| formula | symmetry | method | result |
|---|---|---|---|
| Cu2AgCs3Cl8 | C2/m | r2SCAN+rVV10 | electron effective mass me* along the b direction 1.6 mₑ |
| Ba9Ca3La4Fe8O30 | P1 | r2SCAN+U | electron eff. mass (2° off the (100) normal) 11 mₑ; effective electron mass along a direction 2° from [010] 14 mₑ |